α-cristobalite SiO₂(101) with a surface NH₂ density of 4.9 nm⁻², band of the C-C stretch of CH3 bonded to C (mixed with the N-C stretch of CH3 bonded to N; 2 modes per cell) at the reacting site after the step N-H* + Hf(NEtMe)4 → N-Hf(NEtMe)3* + HNEtMe, cell covering 1.6 square nanometres by r2SCAN+rVV10 (remark: such values missed their lab check in r2SCAN+rVV10; one of several forms of this termination; the product may have lower forms) → ω_harm (lowest mode of the band) 1007 cm-1, harmonic frequency ω of the band's highest-frequency mode 1041 cm-1, harmonic vibrational wavenumber for light polarised along the surface normal 1033 cm-1, harmonic vibrational wavenumber for polarisation in the surface plane 1020 cm-1
dimerized Si(100)-(2×1) slab with one Si–OH and one Si–H bond per dimer (all Si–OH on the same side of the row), band of the N-C stretch of CH3 bonded to N (mixed with the C-C stretch of CH3 bonded to C; the lower in wavenumber of 2 such; 3 modes per cell) at the reacting site after the step O-H* + Hf(NEtMe)4 → O-Hf(NEtMe)3* + HNEtMe, cell covering 1.2 square nanometres by r2SCAN+rVV10 (remark: the product may have lower forms) → ω_harm (lowest mode of the band) 995 cm-1, harmonic frequency ω of the band's highest-frequency mode 1034 cm-1, harmonic vibrational wavenumber for light polarised along the surface normal 1013 cm-1, harmonic vibrational wavenumber for polarisation in the surface plane 1007 cm-1